Calculated properties

LiNCO [R-3]; evGW0@PBEsol; theoretical band gap 8.6 eV
HfTiMo2N2 [Pm]; DFT (PBEsol); average DOS within approximately ±0.2 eV of the Fermi level 0.445 states/eV per atom
ordered Sb2S0.5Se2.5 [C2/m], -3.6% biaxial strain in the (001) plane, other dimensions held; r2SCAN meta-GGA; average DOS within approximately ±0.2 eV of the Fermi level 0.134 states/eV per atom; elastic strain energy 18.84 meV atom⁻¹; mean in-plane normal stress in the tension-positive convention -3.119 GPa
TaSn2PtS8 [P2/m], -0.5% biaxial strain in the (001) plane; r²SCAN+rVV10; volume 21 Å³ per atom